First-principles data

* EuAgTeF in P4/nmm: r2SCANh theoretical band gap 1.38 eV